Computed values

r²SCAN+rVV10 run on polar o-HfO2 with 6.25% of the cations replaced by Co and 3.12% of the O sites left vacant as compensation, cell and ions relaxed to zero stress, single Hf30Co2O62 SQS cell finished: mean Z* of Co = 2.28 e, mean Z* of Hf = 5.16 e, mean Z* of O = -2.57 e
r²SCAN+rVV10 run on monoclinic (P21/c) Hf0.5Zr0.5O2 with Co on 6.25% of the cation sites and compensating vacancies on 3.12% of the O sites, stress-free, one quasi-random Hf15Zr15Co2O62 cell finished: mean Z* of Co = 2.23 e, mean Z* of Hf = 5.14 e, mean Z* of Zr = 5.22 e, mean Z* of O = -2.58 e
r²SCAN+rVV10 run on tetragonal (P42/nmc) Hf0.5Zr0.5O2 with Co on 9.38% of the cation sites and compensating vacancies on 4.69% of the O sites, stress-free, one quasi-random Zr15Hf14Co3O61 cell (remark: the tetragonal cell is distorted, and is tetragonal only on average) finished: mean Z* of Co = 2.20 e, mean Z* of Hf = 5.22 e, mean Z* of Zr = 5.31 e, mean Z* of O = -2.61 e